First-principles data

Ca8PtAg2 (space group #12) was studied in DFT (r2SCAN), where its permittivity at 633 nm (ε1) equals -8.6 and its permittivity at 633 nm (ε2) equals 7.8.
Sr3Au2Al7 (space group R-3m) was studied in DFT (r2SCAN), where its permittivity at 633 nm (ε1) equals -7.9 and its permittivity at 633 nm (ε2) equals 19.
Within r2SCAN+rVV10, Y4AlSe2 (space group #63) is found to have a permittivity at 633 nm (ε1) of 1.5 and a permittivity at 633 nm (ε2) of 13.
Within DFT (r2SCAN), ScCoNi2Ga4 (space group #166) is found to have a permittivity at 633 nm (ε1) of -1.3 and a permittivity at 633 nm (ε2) of 15.
Within DFT (r2SCAN), Ca2Ni4GaAs3 (space group #115) is found to have a permittivity at 633 nm (ε1) of -3.0 and a permittivity at 633 nm (ε2) of 12.
Within DFT (r2SCAN), ScCo4Al (space group #216) is found to have a permittivity at 633 nm (ε1) of -7.0 and a permittivity at 633 nm (ε2) of 23.
Within DFT (r2SCAN), Hf2GaAl6 (space group #12) is found to have a permittivity at 633 nm (ε1) of -0.03 and a permittivity at 633 nm (ε2) of 33.
Within DFT (r2SCAN), Sc2RhSi (space group #38) is found to have a permittivity at 633 nm (ε1) of -1.7 and a permittivity at 633 nm (ε2) of 17.
Within r2SCAN+rVV10, Y4AuBiSe2 (space group #10) is found to have a permittivity at 633 nm (ε1) of 2.9 and a permittivity at 633 nm (ε2) of 7.1.
InTi4S8 (space group #166) was studied in DFT (r2SCAN), where its permittivity at 633 nm (ε1) equals 5.7 and its permittivity at 633 nm (ε2) equals 11.
YbGa6 (space group #125) was studied in DFT (r2SCAN), where its permittivity at 633 nm (ε1) equals 3.8 and its permittivity at 633 nm (ε2) equals 35.
PdAl4Si (space group #166) was studied in DFT (r2SCAN), where its permittivity at 633 nm (ε1) equals 3.2 and its permittivity at 633 nm (ε2) equals 14.